Task: estimate the DFT (r2SCAN) result for GeRuSc2Si (C2/m).
Answer: density of states at the Fermi level 0.52 per eV per atom